Relaxed structures from a DFT study of an O vacancy near the interface of amorphous Al2O3 on ZnO(11-20)

They can include metastable forms and reference structures, such as a clean host or a free molecule. Learned potentials proposed many of the starting structures, and made any amorphous part.

A periodic cell (Al100O277Zn128), relaxed in HSE06:
505
Lattice="11.2082 10.4233 0 -11.2082 10.4233 0 0 0 24.4161" pbc="T T T"
Zn -3.647 12.701 0.279
Zn 7.532 13.147 0.252
O -3.612 15.272 0.434
O -7.308 7.137 0.505
O 3.956 7.168 0.501
O -3.643 10.158 0.507
Zn -1.606 10.307 0.52
O -1.549 1.758 0.56
Zn 3.79 5.17 0.603
O 7.561 10.002 0.571
Zn 9.537 10.231 0.565
O -1.447 12.271 0.575
Zn 3.867 15.555 0.611
O -3.645 4.627 0.728
O 1.831 4.647 0.728
O -1.709 17.671 0.747
Zn 1.9 18.244 0.663
Zn 1.808 2.639 0.753
O -1.725 7.348 0.79
Zn -3.572 7.921 0.762
Zn 2.002 7.94 0.758
Zn 7.641 7.894 0.785
O -9.266 9.731 0.78
O 2.032 9.834 0.831
O -7.491 12.482 0.83
O 3.856 12.483 0.826
Zn 1.945 12.998 0.816
O 1.936 15.028 0.778
Zn -1.891 5.291 0.902
Zn -7.537 10.46 0.88
Zn 3.79 10.483 0.907
Zn -1.767 15.669 0.953
O -4.464 12.514 2.137
Zn -4.536 15.628 2.122
Zn -0.87 2.543 2.244
O 4.773 4.639 2.226
Zn -6.397 7.808 2.224
Zn 4.843 7.81 2.248
O 6.752 12.504 2.198
Zn -4.554 5.229 2.274
O -4.521 7.242 2.328
O 6.701 7.194 2.326
O -6.356 9.812 2.285
O -0.823 9.825 2.3
O 4.893 9.794 2.34
O 10.36 9.766 2.306
Zn -10.187 10.388 2.322
Zn -4.496 10.514 2.265
Zn 6.742 10.552 2.281
Zn -0.798 12.962 2.282
Zn -6.342 13.087 2.338
O 4.758 15.074 2.299
O 1.025 1.961 2.365
O -0.809 4.546 2.352
O 1.122 7.208 2.421
Zn -0.728 7.866 2.396
Zn 1.055 10.415 2.366
O 1.091 12.401 2.421
Zn 4.91 13.106 2.395
O -0.781 14.963 2.429
O 1.112 17.6 2.401
Zn -0.735 18.235 2.386
Zn 1.023 5.256 2.455
Zn 1.077 15.645 2.453
Zn -3.574 13.048 3.834
O -3.623 15.027 3.814
O -1.718 1.971 3.923
O -3.609 4.614 3.933
Zn 3.902 5.218 3.912
O -7.291 7.222 3.893
O 3.927 7.198 3.891
Zn 7.623 7.816 3.949
O -3.596 9.817 3.87
O 7.618 9.799 3.891
Zn -7.305 10.408 3.934
Zn -1.718 10.421 3.944
Zn 9.486 10.414 3.947
O -7.287 12.4 3.916
O -1.717 12.402 3.932
Zn 7.629 13.06 3.864
Zn 2.029 2.572 3.952
O 2.04 4.56 3.969
Zn -1.736 5.194 3.989
O -1.708 7.183 3.971
Zn -3.581 7.822 3.952
Zn 2.06 7.838 4.018
O -9.184 9.815 3.959
O 2.043 9.81 3.996
Zn 3.92 10.412 3.959
O 3.936 12.398 3.953
Zn 2.06 13.011 4.016
O 2.041 14.992 4.019
Zn -1.747 15.612 4.023
Zn 3.89 15.663 3.959
O -1.715 17.593 3.972
Zn 2.043 18.262 3.989
Zn -0.765 2.573 5.545
O 4.831 4.571 5.527
Zn -6.366 7.806 5.545
Zn 4.849 7.792 5.547
O -6.362 9.787 5.539
Zn -4.49 10.411 5.533
Zn 6.721 10.409 5.542
O -4.48 12.399 5.485
O 6.731 12.392 5.519
Zn -6.358 13.011 5.547
Zn -4.502 15.608 5.492
O 1.113 1.963 5.587
O -0.762 4.558 5.579
Zn -4.506 5.207 5.564
Zn 1.11 5.178 5.607
O -4.495 7.19 5.582
O 1.116 7.162 5.616
O 6.716 7.165 5.572
Zn -0.759 7.789 5.59
O -0.778 9.775 5.565
O 4.853 9.77 5.562
O 10.433 9.775 5.565
Zn -10.113 10.404 5.588
Zn 1.095 10.403 5.609
O 1.107 12.384 5.621
Zn -0.766 12.995 5.561
Zn 4.864 13.021 5.578
O -0.776 14.978 5.603
O 4.831 15.006 5.567
Zn 1.093 15.613 5.631
O 1.111 17.597 5.605
Zn -0.766 18.215 5.588
O -3.556 9.76 7.143
Zn -3.545 12.979 7.133
Zn 7.673 12.983 7.149
O -3.568 14.964 7.112
O -1.665 1.931 7.186
Zn 2.057 2.564 7.214
O -3.553 4.544 7.155
O 2.05 4.545 7.216
Zn -1.678 5.156 7.226
Zn 3.918 5.172 7.177
O -1.682 7.143 7.209
O -7.286 7.165 7.176
O 3.927 7.153 7.175
Zn -3.551 7.78 7.211
Zn 2.052 7.774 7.242
Zn 7.652 7.77 7.202
O 7.656 9.749 7.15
O -9.166 9.763 7.194
O 2.042 9.755 7.211
Zn -7.294 10.387 7.169
Zn -1.683 10.368 7.227
Zn 3.914 10.386 7.178
Zn 9.525 10.37 7.224
O -7.275 12.372 7.165
O -1.676 12.352 7.194
O 3.929 12.37 7.184
Zn 2.056 12.993 7.24
O 2.04 14.975 7.236
Zn -1.694 15.579 7.242
Zn 3.905 15.605 7.202
O -1.685 17.563 7.207
Zn 2.046 18.204 7.234
Zn -4.484 15.572 8.749
Zn -0.724 2.519 8.815
O -0.743 4.503 8.837
O 4.85 4.538 8.8
Zn -4.485 5.158 8.771
O 6.739 7.13 8.847
Zn -0.732 7.746 8.824
Zn -6.343 7.771 8.802
Zn 4.866 7.764 8.803
O -6.344 9.749 8.768
O 4.865 9.741 8.774
O 10.46 9.728 8.846
Zn 6.742 10.349 8.796
Zn -10.095 10.373 8.828
Zn -4.465 10.353 8.795
Zn 1.111 10.372 8.839
O -4.447 12.34 8.774
O 6.761 12.335 8.782
Zn -0.732 12.939 8.823
Zn -6.315 12.978 8.779
Zn 4.896 12.981 8.791
O -0.754 14.923 8.845
O 4.849 14.966 8.815
Zn -0.737 18.172 8.821
O 1.16 1.935 8.859
Zn 1.127 5.13 8.864
O -4.47 7.14 8.853
O 1.14 7.118 8.874
O -0.752 9.726 8.85
O 1.152 12.356 8.876
Zn 1.114 15.558 8.879
O 1.137 17.547 8.868
O -3.537 4.489 10.335
O -3.544 14.91 10.326
O -1.614 1.833 10.444
Zn 3.925 5.132 10.437
O -7.246 7.121 10.429
O -1.647 7.072 10.428
O 3.963 7.115 10.43
O -9.157 9.714 10.406
O -3.514 9.685 10.37
O 2.048 9.709 10.415
O 7.698 9.679 10.368
Zn -7.299 10.37 10.378
Zn 3.904 10.369 10.377
O -7.213 12.358 10.402
O 3.99 12.357 10.407
Zn -3.482 12.927 10.385
Zn 7.731 12.93 10.382
Zn 3.918 15.56 10.447
O -1.647 17.49 10.425
Zn 2.12 2.535 10.492
O 2.051 4.529 10.489
Zn -1.661 5.076 10.498
Zn -3.513 7.717 10.477
Zn 2.092 7.743 10.478
Zn 7.694 7.711 10.472
O -1.62 12.253 10.452
Zn 2.116 12.96 10.505
O 2.045 14.956 10.499
Zn -1.666 15.494 10.509
Zn 2.09 18.171 10.471
Zn -1.634 10.255 10.562
Zn 9.575 10.257 10.554
O -6.28 9.733 11.938
O 4.926 9.725 11.93
Zn -0.578 2.373 12.027
Zn -4.399 5.083 12.018
O 6.798 12.256 12.047
Zn -0.58 12.787 12.038
Zn -4.397 15.503 12.015
O -0.68 4.353 12.088
Zn -0.749 7.612 12.097
Zn -6.333 7.738 12.075
Zn 4.874 7.731 12.079
Zn -4.392 10.229 12.08
Zn 6.814 10.221 12.074
O -4.411 12.262 12.058
Zn -6.322 12.916 12.084
Zn 4.887 12.914 12.086
O -0.684 14.766 12.092
O -6.306 14.94 12.097
O 4.903 14.939 12.097
Zn -0.746 18.034 12.089
O 1.305 1.792 12.151
Zn 1.162 5.087 12.224
O -4.473 7.068 12.246
O 1.218 7.149 12.247
O 6.738 7.065 12.247
O -0.688 9.596 12.222
Zn -10.006 10.241 12.154
Zn 1.2 10.235 12.165
O 1.305 12.208 12.159
Zn 1.157 15.507 12.239
O 1.221 17.575 12.239
O -0.684 20.019 12.211
O -3.189 4.124 13.135
O -3.191 14.551 13.144
O -1.989 6.507 13.216
O -3.138 9.256 13.192
O 8.076 9.253 13.187
O -8.54 9.404 13.213
O 2.668 9.397 13.22
O -1.979 16.925 13.214
O 2.468 4.173 13.388
O 3.747 6.777 13.417
O -7.486 12.028 13.383
O -1.912 11.959 13.436
O 3.728 12.019 13.384
O 9.303 11.957 13.425
Al 7.76 12.87 13.436
O 2.473 14.587 13.39
O 3.75 17.201 13.411
Al -7.059 10.324 13.518
Al 4.152 10.314 13.51
Al -3.454 12.875 13.454
Al 4.002 5.021 13.604
Al -3.354 7.56 13.599
Al 7.864 7.556 13.595
Al 2.28 7.751 13.6
Al 4.002 15.445 13.604
Al 2.287 18.178 13.586
Al -1.545 4.822 13.659
Al -1.542 15.238 13.666
Al 2.177 2.407 13.768
Al 2.182 12.82 13.776
Al -1.632 9.945 13.927
Al 9.587 9.94 13.911
O 0.561 2.883 14.362
O 0.195 5.55 14.374
O 0.569 13.295 14.373
O 0.215 15.964 14.358
O -5.683 10.001 14.481
O 5.534 9.983 14.462
O -0.119 0.267 14.616
O -0.129 10.688 14.631
O -4.429 12.442 14.846
O 6.785 12.429 14.824
O -1.279 18.762 14.839
Al -0.821 1.954 14.852
O -1.295 8.341 14.856
Al -0.824 12.38 14.864
O -6.311 14.641 14.874
O 4.912 14.645 14.865
O -1.694 3.709 15.092
O 1.337 8.127 15.098
O -1.683 14.132 15.102
Al -0.071 17.492 15.149
O 1.351 18.545 15.085
Al -0.086 7.076 15.172
Al 1.259 4.351 15.319
O -3.71 7.329 15.344
O 7.52 7.324 15.344
Al 1.272 14.766 15.319
Al -4.435 10.711 15.41
Al 6.783 10.697 15.385
O -2.676 10.393 15.531
O 8.543 10.382 15.521
O 2.715 5.554 15.713
Al -10.235 9.855 15.717
Al 0.963 9.864 15.739
O -8.797 10.789 15.729
O 2.406 10.789 15.735
O 2.734 15.97 15.712
O 2.498 2.986 15.773
O 2.518 13.407 15.769
Al -5.074 13.655 15.981
Al 6.15 13.656 15.951
Al 3.751 4.16 16.271
O -4.346 4.867 16.254
O -6.248 7.726 16.343
O 4.97 7.708 16.338
Al -2.263 7.817 16.295
Al 3.772 14.581 16.272
O -4.368 15.284 16.28
Al -2.234 18.23 16.287
Al -4.929 6.529 16.443
Al 6.303 6.533 16.44
O -1.079 1.826 16.609
O -1.091 12.245 16.617
O -0.909 17.081 16.633
O -0.934 6.668 16.66
Al -1.252 3.579 16.797
Al -1.238 13.997 16.821
O 0.346 4.374 16.905
Al -8.066 11.932 16.863
Al 3.154 11.934 16.857
O 4.65 13.119 16.939
O 0.365 14.788 16.902
Al 3.426 6.752 16.985
O -6.588 13.126 16.963
Al 3.428 17.177 16.985
O -4.885 10.521 17.094
O 6.327 10.505 17.066
Al -1.785 10.627 17.106
Al 9.445 10.618 17.08
O -0.146 9.756 17.243
O -0.138 20.156 17.207
O 7.272 13.185 17.35
O -3.969 13.188 17.391
O 4.514 5.38 17.482
O 4.559 15.821 17.461
Al -6.205 9.136 17.627
Al 5.022 9.133 17.619
O 1.705 6.835 17.725
O -2.539 8.819 17.696
O 8.71 8.781 17.711
O 1.721 17.249 17.715
Al -3.794 4.587 17.913
O -7.286 10.504 17.858
O 3.943 10.511 17.852
Al -3.804 15.011 17.949
Al 0.16 5.942 17.993
O -4.019 6.591 18.006
Al 0.175 16.354 17.987
O -4.027 17 18.016
O -2.026 4.459 18.149
O -2.03 14.893 18.131
Al 7.006 11.698 18.215
Al -4.197 11.701 18.261
O -7.372 7.919 18.409
O 3.838 7.93 18.39
O -9.097 12.006 18.426
O 2.125 12.026 18.416
O -2.537 11.203 18.649
O 8.656 11.175 18.598
O 2.719 4.141 18.808
O 2.787 14.566 18.808
Al -3.653 8.097 18.878
Al 7.591 8.057 18.9
Al -0.135 9.11 18.919
Al -0.166 19.436 18.86
Al 4.449 4.462 19.014
Al 4.496 14.916 19.013
Al 1.296 3.038 19.071
O -0.546 7.376 19.139
Al 2.323 7.699 19.13
O -5.1 9.104 19.145
O 6.147 9.086 19.13
Al 1.305 13.493 19.064
O -0.529 17.721 19.122
Al 2.316 18.087 19.147
Al -8.417 10.545 19.178
Al 2.832 10.586 19.186
O 6.249 14.6 19.222
O -0.38 2.429 19.32
O -9.628 9.249 19.301
O 1.611 9.291 19.317
O -0.39 12.944 19.302
O -4.993 14.607 19.271
O 0.376 4.802 19.446
O 0.466 15.225 19.432
Al -1.265 3.98 19.741
Al -1.267 14.55 19.797
O 6.284 11.897 19.909
Al 9.654 11.72 20.041
O -4.937 11.902 19.951
Al -1.515 11.833 20.08
O 10.345 9.984 20.172
O -2.584 2.799 20.293
O -0.819 10.082 20.256
O -2.586 13.313 20.328
Al 5.735 10.243 20.425
Al -5.53 10.256 20.44
O 2.147 6.688 20.468
O 8.126 7.628 20.526
O -3.089 7.737 20.501
Al 6.951 13.564 20.502
O 2.173 17.076 20.492
Al 2.192 4.842 20.602
Al -1.439 6.97 20.634
O -7.34 10.274 20.65
O 3.932 10.291 20.631
Al -4.27 13.576 20.555
Al 2.279 15.232 20.608
Al -1.457 17.087 20.604
O 4.066 4.737 20.733
O 4.162 15.164 20.748
O 1.712 3.047 20.846
O 1.789 13.443 20.826
O -1.792 5.249 20.89
O -0.269 17.912 21.748
O -4.363 4.385 21.788
O -0.215 7.529 21.781
O -4.624 9.624 21.822
O 6.65 9.617 21.803
O -1.097 1.234 21.938
O -4.513 14.78 21.874
Al -0.384 20.429 21.906
Al -0.321 10.192 21.997
O -9.882 10.586 21.992
O 1.432 10.609 22.031
O -0.905 11.892 21.983
Al 5.098 5.069 22.072
O 5.411 6.802 22.14
Al 1.576 7.122 22.12
Al 7.106 7.681 22.083
Al -4.155 7.784 22.105
Al 5.246 15.496 22.075
Al 1.502 17.425 22.127
Al 1.602 1.968 22.17
O -5.798 6.838 22.152
Al 1.708 12.403 22.183
O 1.784 5.299 22.333
Al -8.15 10.068 22.315
Al 3.174 10.11 22.311
O 1.814 15.641 22.334
Al -2.598 4.969 22.488
O 2.936 8.277 22.527
O -8.414 8.221 22.588
O -7.977 11.964 22.702
O 3.376 11.98 22.674
O -2.79 6.801 22.798
O -2.71 16.993 22.785
O -2.443 3.339 23.105
O -2.778 13.453 23.114
Al -3.155 15.175 23.086
Al -1.11 2.307 23.35
Al -6.703 7.892 23.396
Al 4.582 7.912 23.384
O -1.023 9.305 23.368
Al -1.065 13.078 23.404
O -1.085 19.675 23.365
O 0.653 2.743 23.482
Al -0.981 7.413 23.501
O -6.773 9.752 23.526
O 0.883 13.19 23.541
O -6.706 14.569 23.481
O 4.641 14.57 23.482
Al -1.033 17.863 23.455
O -0.919 5.351 23.582
O 4.555 9.781 23.559
Al -4.926 10.128 23.569
Al 6.394 10.129 23.558
O -5.226 11.92 23.614
O 6.172 11.969 23.614
Al -6.744 12.792 23.649
Al 4.604 12.793 23.642
O 6.433 8.192 23.746
O -0.861 14.954 23.74
Al 0.826 5.158 23.758
O -4.869 8.258 23.821
Al 0.889 15.256 23.751
O 0.876 7.032 23.91
O 0.679 17.209 23.894
